{"formula": "c-indium sesquioxide", "case": "zinc substitutional on indium adjacent to the fluorine interstitial, charge -1, spin 1/2, on the In site with 6 O at a mean 2.18 Å, about C1 symmetry, nucleus: In with 6 O at 2.13 to 2.27 Å, 2.27 Å from the atom with the most spin", "xc": "PBEsol on HSE06 geometries", "remark": "the isotropic part lacks core polarization", "indium-115 isotropic HFC constant [MHz]": -85.9, "anisotropic ¹¹⁵In hyperfine interaction constant b (A∥ = a + 2b) [MHz]": -2.01}